Calculations on Ag3ClBr2 (space group P-3m1) with DFT-PBE (remark: doubtful) yield a static dielectric constant of 18.
Calculations on Ga₅InP₃As₃ (space group #156) (at 4.5 GPa) with WC yield a CBM effective mass of 0.06 m0.
Calculations on Ti₃TaSi₄ (space group #47) (+2% uniaxial strain along [001]) with PET-OMat-S (machine-learned potential) yield a mean atomic volume of 15 Å3/atom.
Calculations on CdZnCa₈O₁₀ (space group #166) with DFT-PBE yield a computed min. direct gap of 2.602 eV.